DFT results

Task: estimate the HSE06 on r²SCAN+rVV10 geometries result for Pca2₁ Hf₀.₅Zr₀.₅O₂ with 6.25% Gd on cation sites, compensated by vacancies on 1.56% of O sites (fully relaxed, one Hf₁₅Zr₁₅Gd₂O₆₃ SQS, lowest unconstrained polarization switching pathway found for 32 f.u.) (remark: not checked against measurements).
Answer: ferroelectric switching barrier 39.5 meV per formula unit

Task: estimate the r2SCAN result for O vacancy near the amorphous HfO₂/amorphous InGaZnO₄ interface (1.1 Å into the a-HfO₂ from interface 1) (remark: one site in one model; one charge is only metastable; the same calculation in HSE06 missed its lab check).
Answer: (+1/0) charge transition level above the VBM of amorphous InGaZnO₄ 3.08 eV

Task: estimate the RPBE result for the impurity-diffusion jump of one cobalt atom into a neighboring silver vacancy in Ag (Fm3̄m, no. 225) (jump vector (0, 0.5, 0.5) in fractional coordinates, jump length 2.9 Å) (remark: not checked against measurements).
Answer: migration energy Em 0.56 eV

Q: What does vdW-DF2 give for PH₃/H(1 ML, fcc)/Ru(0001) (not dissociated, surface concentration 0.99E14 cm-2)?
A: The shortest bond from adsorbate P to surface Ru is 2.38 Å.

Q: What does scalar-relativistic MP2 give for an isolated neutral Kr–Kr atom pair (lowest potential curve found, separated-atom asymptote set to zero) (remark: the same calculation in r2SCAN missed its lab check on noble gases' repulsion below 80 eV)?
A: The pair potential V(r) at r = 2 Å is 8.538 eV, the pair potential V(r) at r = 2.2 Å is 4.625 eV, the pair potential V(r) at r = 2.4 Å is 2.441 eV, the pair potential V(r) at r = 2.6 Å is 1.251 eV, the pair potential V(r) at r = 2.8 Å is 0.618 eV and the pair potential V(r) at r = 3 Å is 0.290 eV.

Task: estimate the ωB97M-V/SMD//B3LYP-D4 result for the first transition state in the aqueous cleavage of the Si-N bond of Si(OSiH3)3-NHSiH3 (a cluster model of silicon oxynitride) by HF2⁻ (3 further explicit waters, etchant at 1 mol/L, associative path; at this point: Si-F forms).
Answer: Wiberg bond order (WBO) of the silicon–nitrogen bond to the leaving group 0.76, IAO charge on the central Si atom 1.85 e, IAO charge on the leaving N -1.16 e and Si-F Wiberg bond order (forming bond) 0.19

Task: estimate the r²SCAN-D4//PBE0-D3(BJ) result for the gas-phase reaction MoO2HBr → MoO2 + HBr (remark: not checked against measurements).
Answer: reaction enthalpy change, ΔH_rxn (298 K) 323.0 kJ mol⁻¹

Q: What does B2GP-PLYP-D3(BJ)//ωB97X-D3(BJ) give for the gas-phase dissociative ionization e⁻ + SnMe2(OMe)2 → SnMe(OMe)2⁺ + CH3 + 2 e⁻ (remark: not checked against measurements)?
A: The 0 K thermochemical threshold energy is 9.77 eV.

Q: What does r²SCAN+rVV10 with HSE06 band edges + a hydrogenic model with r²SCAN's band mass give for a Na interstitial in As₂Se₃ (C2/m, no. 12) (under the most favourable growth conditions for the dopant, Δμ_Na = -2.15 eV relative to the elemental phase) (remark: a lower state may be missing; not checked against measurements)?
A: The E_f(q = 0, EF = E_VBM) is 1.22 eV.

Q: What does collision-limit rate theory on r²SCAN-D4//ωB97X-D3(BJ) give for the gas-phase ligand exchange TiCpCl3 + BH3 → TiHCpCl2 + BH2Cl (remark: not checked against measurements; no saddle was found, and the real rate may be far lower)?
A: The log10 rate constant (upper bound, cm3 molecule-1 s-1, 100 °C, high-P limit) is -17.6, the log10 rate constant (upper bound, cm3 molecule-1 s-1, 200 °C, high-P limit) is -15.8, the log10 rate constant (upper bound, cm3 molecule-1 s-1, 300 °C, high-P limit) is -14.6 and the log10 rate constant (upper bound, cm3 molecule-1 s-1, 400 °C, high-P limit) is -13.8.

Task: estimate the r2SCAN result for a Ga atom (bonded to 4 O at 1.84 to 1.94 Å) in a-InGaZnO₄ cooled at a rate of 270 × 10¹² K/s (quenched, defect-free, sample ID 2) (remark: such values missed their lab check; a learned potential made the glass; the sign means little, as η is near 1).
Answer: gallium-71 quadrupolar coupling C_Q 28.5 MHz and asymmetry parameter η of the electric field gradient tensor 0.95

Task: estimate the rev-vdW-DF2 result for the reaction Mo(N(CH3)2)2* + H* → Mo(N(CH3)2)* + HN(CH3)2* on Si-terminated Mo3Si(110) (remark: the saddle is only one stage's, and another may be higher; DFT didn't follow the whole path).
Answer: Mo–N distance in the transition state, breaking bond 2.05 Å, N-H bond length in the transition state (forming bond) 1.54 Å, ν‡ (magnitude of the imaginary frequency, fixed slab) 1089 1/cm, net QTAIM charge on the adsorbate in the transition state 0.15 e and ΔZPE‡ (forward) -0.12 eV